Calculated properties

Q: What does MACE-MPA-0 (machine-learned potential) give for Be<sub>4</sub>FeGe (beryllium iron germanide) (F-43m, #216)?
A: The E<sub>f</sub> is -0.07 eV/atom.

Task: estimate the vdW-DF-C09 result for Pd<sub>2</sub>AgAuZn intermetallic (Cmcm, #63) (remark: doubtful: it includes the strain energy of another functional's geometry).
Answer: E<sub>f</sub> -0.30 eV/atom

Task: estimate the LDA result for Rh<sub>3</sub>NiAl<sub>6</sub> intermetallic (Amm2, #38) (remark: doubtful: it includes the strain energy of another functional's geometry).
Answer: E<sub>f</sub> -0.79 eV/atom

Task: estimate the TPSS result for KNaSrCaBr<sub>6</sub> (R3, #146) (remark: doubtful: it includes the strain energy of another functional's geometry).
Answer: E<sub>f</sub> -2.04 eV/atom

Task: estimate the LDA result for W<sub>2</sub>Ru<sub>7</sub>Ir intermetallic (P3m1, #156) (remark: doubtful: it includes the strain energy of another functional's geometry).
Answer: E<sub>f</sub> 0.01 eV/atom

Task: estimate the r2SCAN-L result for hexagonal MnNiSi (remark: doubtful: it includes the strain energy of another functional's geometry).
Answer: E<sub>f</sub> -0.38 eV/atom

Q: What does rev-vdW-DF2 give for VTi<sub>2</sub>S<sub>2</sub>Se<sub>4</sub> (P3m1, #156)?
A: The E<sub>f</sub> is -0.98 eV/atom.

Task: estimate the r2SCAN result for SnPtTe4 (Imma).
Answer: E<sub>f</sub> -0.27 eV/atom

Q: What does r2SCAN give for ZrTiPt<sub>2</sub>Pd<sub>4</sub> intermetallic (P4/mmm, #123)?
A: The E<sub>f</sub> is -0.86 eV/atom.

Task: estimate the LDA result for NiCuAl (Imma) (remark: doubtful: it includes the strain energy of another functional's geometry).
Answer: E<sub>f</sub> -0.23 eV/atom

Q: What does r2SCAN give for Mn4CoNi7Al4 (P-43m) (remark: doubtful: it includes the strain energy of another functional's geometry)?
A: The E<sub>f</sub> is -0.52 eV/atom.

Q: What does MS-B86bl give for Ir<sub>6</sub>LiAl<sub>5</sub> intermetallic (Cmmm, #65) (remark: doubtful: it includes the strain energy of another functional's geometry)?
A: The E<sub>f</sub> is -0.90 eV/atom.

Task: estimate the PBEsol result for Mg<sub>4</sub>SSe<sub>2</sub>Te (I-42m, #121).
Answer: E<sub>f</sub> -1.15 eV/atom

Task: estimate the revTPSS result for HfTiGe<sub>2</sub>O<sub>8</sub> (C2/m, #12) (remark: doubtful: it includes the strain energy of another functional's geometry).
Answer: E<sub>f</sub> -2.43 eV/atom

Q: What does PET-OMat-S (machine-learned potential) give for MgLi<sub>2</sub>SiS<sub>4</sub> (Ama2, #40)?
A: The E<sub>f</sub> is -0.99 eV/atom.

Task: estimate the LDA result for LaScO (lanthanum scandium oxide) (P4/nmm, #129) (remark: doubtful: it includes the strain energy of another functional's geometry).
Answer: E<sub>f</sub> -1.84 eV/atom